[HISS] (010)-oriented Au2RhBa5 surface (Pbam), 13.4 Å thick film (remark: doubtful: the cells may differ in a second way, such as a distortion that only some of them made, so their differences needn't come from the stated change): workfunction = 2.33 eV
[r2SCAN+SOC] Y5ScAl4 (P4/mmm), (110) surface, 5.0 Å film: workfunction = 3.00 eV
[DFT-PBEsol] (10-10)-oriented AuHf6As2 surface (P-62m), 12.8 Å thick film: workfunction = 4.00 eV
[r2SCAN+rVV10] (010)-oriented CoAuS2 surface (P2/c), 16.6 Å thick film: workfunction = 5.10 eV
[HSE12] (10-10)-oriented Fe3RuTa2 surface (P6_3/mmc), 8.2 Å thick film: workfunction = 4.32 eV
[vdW-DF3-opt1] (001)-oriented Bi2GaIn8 surface (Immm), 8.1 Å thick film: workfunction = 4.35 eV
[vdW-DF2] (10-11)-oriented Ti2N surface (P-31m), 9.7 Å thick film: workfunction = 3.49 eV
[vdW-DF] IrMo, (110)-oriented slab, roughly 10 Å in thickness, a {100} face of the cubic parent, outermost iridium substituted with cobalt: workfunction = 3.86 eV